1. BaCu2O2 (I41/amd), -4.5% biaxial strain in the (100) plane: LDA+U mh* (harmonic average over directions) 0.684 m_e, total energy per atom referenced to zero strain 41.55 meV/atom, average in-plane stress (tensile positive) -10.01 GPa
2. NbTaY2O8 (Immm): PBE ΔHf -3.1 eV atom⁻¹
3. GeSb2Se4, sheet: r2SCAN (remark: doubtful) IP 5.8 eV
4. BaPbZr2O6 (Pmm2), +3% uniaxial strain along [001], other dimensions held: LDA (remark: doubtful) mh* (harmonic average over directions) 1.862 m_e, axial stress under uniaxial loading (tensile positive) 5.422 GPa